TiCr3N4 (Pm-3m) was studied in r2SCAN meta-GGA, where its E_form equals -1.1 eV atom⁻¹.
MoTiN2 (P-6m2) was studied in HSE06 hybrid DFT, where its E_form equals -1.0 eV atom⁻¹.
Within r2SCAN meta-GGA, Pb2Pd3Te2 (Pmmn) is found to have an E_form of -0.4 eV atom⁻¹.
Within r2SCAN meta-GGA, MnP-type molybdenum monoarsenide (Pnma) is found to have an E_form of -0.3 eV atom⁻¹.